Crystal & Symmetry & System & Method & Mean electronic relative permittivity & Long-wavelength refractive index (mean over directions) & Birefringence (extraordinary less ordinary index) & expt. \\
\hline
rock-salt lithium chloride & - & - & PBE+D2 & 3.018 & 1.737 & 0.000 & electronic permittivity = 2.79 (low temperature), refractive index = 1.662 (at 589 nm, 298 K) \\
hieratite (potassium hexafluorosilicate) & - & - & PBEsol & 1.859 & 1.363 & 0.000 & refractive index = 1.3391 (I1_1 type, at 589 nm) \\
HfSnO4 & P-4m2 & - & PBEsol & 5.251 & 2.292 & -0.064 & - \\
strontium zirconate & Pm$\bar{3}$m & constrained to the BaZrO$_{3}$ lattice & PBEsol & 4.668 & 2.161 & 0.000 & - \\